Sc5CN4 [No. 87] / r²SCAN / R(450 nm): 25 % / R(550 nm): 28 % / R(633 nm): 31 % / R(650 nm): 32 %
KHg2(SO3)Cl3 [Cmc21] / r2SCAN+rVV10 / band-gap shift per unit pressure: -14.6 meV/GPa / calculated volume deformation potential of the band gap a_V: 0.27 eV / calculated logarithmic volume derivative of the minimum direct bandgap: 0.07 eV / hydrostatic bulk modulus: 18.7 GPa